Crystal  Space group  System  Method  Vacuum work function [eV]
Mo$_3$Be  Pm$\bar{3}$n  (211) surface  r2SCAN  4.11
AcO  Fm$\bar{3}$m  (100) surface  PBE  2.58
NbRh  Pmma  (001) surface  PBE  4.66
Hf$_2$Pd  I4/mmm  (103) surface  PBE  3.96
ZrNiSi  Pnma  (201) surface, NM calculation  r2SCAN  3.75
CaHfPd2  P4/mmm  (110) surface  r2SCAN  3.32
antiperovskite Ba3SnO  Pm-3m  (110) surface  PBE  1.63
HfZr2  C2/m  (401) surface  r2SCAN  3.83